According to WC, substitutional gold on the aluminum site (Au_Al) in G-phase MnAl₁₂ (doped with 8.33% gold) has a near-Fermi-level density of states (DOS, window half-width ≈ 0.4 eV) of 0.437 states/eV per atom.
At the r²SCAN+D4 level, a neutral selenium-on-gallium antisite (Se_Ga) (next to 1 Al and 3 Te) in ordered Ga₀.₅Al₀.₅Te₀.₅Se₀.₅ (space group P3m1) (vs. pure elements, 48 atoms/cell) (remark: doubtful: it includes the strain energy of another functional's geometry) shows a defect formation energy of 1.80 eV.
At the HISS level, the (11-20) face of Au₂AgZn (space group R-3m) (13.1 Å thin film) shows a near-Fermi-level density of states (DOS, window half-width ≈ 0.2 eV) of 0.220 states/eV per atom.
At the DFT (r2SCAN) level, the (100) face of NiCu₃ (space group I4/mmm) (3.6 Å thin film) shows a surface formation energy of 1.98 J/m^2.
According to SG4, substitutional osmium on the iridium site (Os_Ir) in TaIrSi (space group F-43m) (substitution level 1/16) has a calculated largest energy gap near the Fermi level of 0.611 eV and a calculated HOMO-LUMO energy gap ΔE_HL of 0.000 eV.
At the DFT (r2SCAN) level, a neutral Rh vacancy in Sc2Rh6B (space group Fm-3m) (36-atom cell, from the pure elements) shows a defect formation energy of 2.19 eV.
At the SevenNet-l3i5 (machine-learned potential) level, MoWS3 (space group Pm) shows a modulus of rigidity (Hill average) of 40.60 GPa, a Hill-averaged Young's modulus of 106.7 GPa, a highest Gamma-point phonon wavenumber of the calculated cell of 409.0 cm-1, a mixing enthalpy with respect to P21/m Mo₂S₃ and P21/m W₂S₃ of -2.426 meV per atom, a ν (Hill average) of 0.314 and an isotropic aggregate V_P of 4.469 km s⁻¹.
At the DFT (r2SCAN) level, MgCdHgTe3 (space group Cm) shows an electron effective mass of 0.10 m₀.